DFT-r2SCAN predicts that a neutral H interstitial in monoclinic SnGe in Cm (36-atom cell) has a largest shift of a host atom of 0.655 Å.